{"compound": "rutile CrO2", "space_group": "P42/mnm", "system": "(001) surface, 5.8 Å film", "method": "WC", "remark": "doubtful: it includes the strain energy of another functional's geometry", "surface energy σ [J/m2]": 1.52}
{"compound": "trigonal CdHgSSe(112̄0)", "space_group": "P3m1", "system": "slab thickness = 8.6 Å", "method": "r²SCAN+SOC", "remark": "doubtful: it includes the strain energy of another functional's geometry", "surface energy σ [J/m2]": 0.26}
{"compound": "NbTaC2", "space_group": "P4/mmm", "system": "(110) surface, 4.4 Å film", "method": "GGA-PBEsol", "surface energy σ [J/m2]": 1.95}
{"compound": "NaMoO2", "space_group": "R-3m", "system": "(11-20) surface, 4.2 Å film", "method": "GGA-PBE", "remark": "doubtful: it includes the strain energy of another functional's geometry", "surface energy σ [J/m2]": 1.13}